Simulation summary

crystal & space group & case & method & remark & result \\
\hline
Al6As5Sb & Pmm2 & neutral Al-on-Sb antisite, 72-atom cell & LDA & doubtful: the moment doesn't fit the electron count, so bands are partly filled on this k-mesh & computed gap between the highest occupied and lowest unoccupied levels 0.000 eV \\
orthorhombic Ca2 Ge1 Zn3 & No. 26 & - & LDA & - & D(E) averaged from about 0.4 eV below to about 0.4 eV above E$_{F}$ 0.372 states/eV per atom \\
ZrU3S4Se4 & Pm & - & PBEsol & - & D(E) averaged from about 0.4 eV below to about 0.4 eV above E$_{F}$ 1.514 states/eV per atom; spin polarization P close to the Fermi level 90.56 %; largest on-site spin moment 1.770 μB; ΔH$_{mix}$ relative to USSe (Pnma) and ZrSSe (Pnma) 27.16 meV atom⁻¹ \\
ZrPtGe & Pnma & (001) surface, 15.3 Å film & optB86b-vdW & doubtful: it includes the strain energy of another functional's geometry & γ$_{surf}$ 2.4 J/m² \\
trigonal Fe1 Nb6 Sn2 & No. 157 & neutral Sn-on-Nb antisite (Sn$_{Nb}$) (14-fold site), 27-atom cell & SOGGA & - & D(E) averaged from about 0.4 eV below to about 0.4 eV above E$_{F}$ 0.761 states/eV per atom \\
tetragonal Na2 O4 Rb1 Sb1 & No. 121 & (100) slab, 5.9 Å film & HSE06 & - & computed smallest direct gap 4.333 eV \\
rhombohedral Pd3 Se8 & No. 148 & neutral O at an interstitial site (O$_{i}$), 44-atom cell, from the pure elements & SevenNet-0 (machine-learned potential) & - & E$_{f}$ -0.2 eV \\
PbSnSSe & Cm & - & PET-OMat-S (machine-learned potential) & without LO-TO splitting & maximum zone-center phonon frequency (no LO-TO splitting) 186 cm⁻¹ \\